Crystal; Symmetry; Method; Result
Sr2HfTiO6; Fm-3m, #225; r²SCAN; "Vzz at the Sr nucleus 0.00 ×10²¹ V/m²; Vzz at the Hf nucleus 0.00 ×10²¹ V/m²; Vzz at the Ti nucleus 0.00 ×10²¹ V/m²; Vzz at the O nucleus 0.111 ×10²¹ V/m²; asymmetry parameter η of the O EFG tensor 0.00; O quadrupolar coupling constant CQ (absolute value) 0.069 MHz"
HfTiMnCo; P4mm; r²SCAN; "Vzz at the Co nucleus -2.55 ×10²¹ V/m²; asymmetry parameter η of the Co EFG tensor 0.00; Co quadrupolar coupling constant CQ (absolute value) 25.9 MHz; highest-frequency Co NQR line 5.55 MHz"
Ta2VPtN; P4/mmm, #123; r²SCAN; "Vzz at the Ta nucleus -28.7 ×10²¹ V/m²; asymmetry parameter η of the Ta EFG tensor 0.65; Ta quadrupolar coupling constant CQ (absolute value) 2199 MHz; highest-frequency Ta NQR line 450 MHz; Vzz at the V nucleus -5.66 ×10²¹ V/m²; asymmetry parameter η of the V EFG tensor 0.00"
NbSb3(PO4)6; R3; r²SCAN; "Vzz at the Nb nucleus 3.31 ×10²¹ V/m²; asymmetry parameter η of the Nb EFG tensor 0.00; Nb quadrupolar coupling constant CQ (absolute value) 25.6 MHz; highest-frequency Nb NQR line 4.26 MHz"
Rb2HfCl4F2; C2/m, #12; r²SCAN+rVV10; "Vzz at the Rb nucleus 2.68 ×10²¹ V/m²; asymmetry parameter η of the Rb EFG tensor 0.81; Rb quadrupolar coupling constant CQ (absolute value) 8.67 MHz; highest-frequency Rb NQR line 4.79 MHz; Vzz at the Hf nucleus -39.2 ×10²¹ V/m²; asymmetry parameter η of the Hf EFG tensor 0.04"
La2SbTe; P4/mmm, #123; r²SCAN+rVV10; "Vzz at the Sb nucleus 1.14 ×10²¹ V/m²; asymmetry parameter η of the Sb EFG tensor 0.00; Sb quadrupolar coupling constant CQ (absolute value) 15.0 MHz; highest-frequency Sb NQR line 4.50 MHz; Vzz at the Te nucleus -1.67 ×10²¹ V/m²; asymmetry parameter η of the Te EFG tensor 0.00"
ZnSnP2O7; P-1, #2; r²SCAN; "Vzz at the Zn nucleus -4.31 ×10²¹ V/m²; asymmetry parameter η of the Zn EFG tensor 0.62; Zn quadrupolar coupling constant CQ (absolute value) 12.7 MHz; highest-frequency Zn NQR line 3.58 MHz; Vzz at the Sn nucleus -20.7 ×10²¹ V/m²; asymmetry parameter η of the Sn EFG tensor 0.95"
V2Ni8Pd; P-1, #2; r²SCAN; "Vzz at the V nucleus -0.64 ×10²¹ V/m²; asymmetry parameter η of the V EFG tensor 0.46; V quadrupolar coupling constant CQ (absolute value) 0.802 MHz; highest-frequency V NQR line 0.168 MHz; Vzz at the Pd nucleus 7.05 ×10²¹ V/m²; asymmetry parameter η of the Pd EFG tensor 0.45"
ZrTi3Ir4; P4/mmm; r²SCAN; "Vzz at the Zr nucleus -4.38 ×10²¹ V/m²; asymmetry parameter η of the Zr EFG tensor 0.03; Zr quadrupolar coupling constant CQ (absolute value) 18.6 MHz; highest-frequency Zr NQR line 5.59 MHz"
Na3CeSb3Se8; R-3m; r²SCAN+rVV10; "Vzz at the Na nucleus -0.153 ×10²¹ V/m²; asymmetry parameter η of the Na EFG tensor 0.30; Na quadrupolar coupling constant CQ (absolute value) 0.384 MHz; highest-frequency Na NQR line 0.195 MHz; Vzz at the Sb nucleus -2.02 ×10²¹ V/m²; asymmetry parameter η of the Sb EFG tensor 0.41"
HfNbMn4; P-3m1, #164; r²SCAN; "Vzz at the Hf nucleus -7.22 ×10²¹ V/m²; asymmetry parameter η of the Hf EFG tensor 0.48; Hf quadrupolar coupling constant CQ (absolute value) 588 MHz; highest-frequency Hf NQR line 123 MHz; Vzz at the Nb nucleus -3.01 ×10²¹ V/m²; asymmetry parameter η of the Nb EFG tensor 0.22"
CdPoI6; C2/m; r²SCAN+rVV10; "Vzz at the Cd nucleus -0.178 ×10²¹ V/m²; asymmetry parameter η of the Cd EFG tensor 0.77; Vzz at the Po nucleus 3.47 ×10²¹ V/m²; asymmetry parameter η of the Po EFG tensor 0.01"
Ti2RhZn; P4/mmm, #123; r²SCAN; "Vzz at the Zn nucleus -0.68 ×10²¹ V/m²; asymmetry parameter η of the Zn EFG tensor 0.00; Zn quadrupolar coupling constant CQ (absolute value) 2.00 MHz; highest-frequency Zn NQR line 0.599 MHz"
SrTeSe3; Pnma, #62; r²SCAN+rVV10; "Vzz at the Sr nucleus -2.13 ×10²¹ V/m²; asymmetry parameter η of the Sr EFG tensor 0.83; Sr quadrupolar coupling constant CQ (absolute value) 15.7 MHz; highest-frequency Sr NQR line 2.46 MHz; Vzz at the Te nucleus -7.37 ×10²¹ V/m²; asymmetry parameter η of the Te EFG tensor 0.98"
Sc3CoAl3Ge2; P-62m, #189; r²SCAN; "Vzz at the Sc nucleus 0.98 ×10²¹ V/m²; asymmetry parameter η of the Sc EFG tensor 0.84; Sc quadrupolar coupling constant CQ (absolute value) 5.24 MHz; highest-frequency Sc NQR line 1.04 MHz; Vzz at the Co nucleus 2.04 ×10²¹ V/m²; asymmetry parameter η of the Co EFG tensor 0.00"
Fr3TlAs; Cmcm, #63; r²SCAN+rVV10; "Vzz at the Tl nucleus -35.8 ×10²¹ V/m²; asymmetry parameter η of the Tl EFG tensor 0.34; Vzz at the As nucleus 12.0 ×10²¹ V/m²; asymmetry parameter η of the As EFG tensor 0.09; As quadrupolar coupling constant CQ (absolute value) 90.3 MHz; highest-frequency As NQR line 45.2 MHz"